Calculated properties

[PET-OMat-S (machine-learned potential)] VPbNAs in P3m1, #156: K0 = 79 GPa
[GGA-PBE] MgSnN2 (magnesium tin nitride) in R3m, #160: K0 = 114 GPa
[PET-MAD-S 1.6 (machine-learned potential)] Sc4CN3 in Pm-3m, #221: K0 = 182 GPa
[PET-OMAD-S (machine-learned potential)] Al2PAs in R3m, #160: K0 = 76 GPa